Simulation summary

[TASK] O vacancy with added S near the amorphous SiO2/amorphous InGaZnO4 interface, 3.3 Å into the amorphous InGaZnO4 from interface 1 (remark: one site in one model; shallow levels aren't counted; the passivant doesn't stay bonded at the defect; includes a wider rearrangement of the stack; a more oxidized form may be more stable): lowest-formation-energy charge state with the Fermi level at the valence band edge of amorphous InGaZnO4 = 6 e, defect charge state with the Fermi level at the conduction band edge of amorphous InGaZnO4 = 0.00 e
[r²SCAN] O vacancy with added N near the amorphous Al2O3/amorphous InGaZnO4 interface, 0.6 Å into the amorphous Al2O3 from interface 1 (remark: one site in one model; shallow levels aren't counted; the passivant doesn't stay bonded at the defect; includes a wider rearrangement of the stack; a more oxidized form may be more stable; its depth differs with its charge): lowest-formation-energy charge state with the Fermi level at the valence band edge of amorphous InGaZnO4 = 5 e